Within SevenNet-0 (machine-learned potential), Y2RuTe (space group R-3m) is found to have a frequency of the lowest Γ-point optical mode (negative values denote imaginary frequencies) of 81.53 cm-1.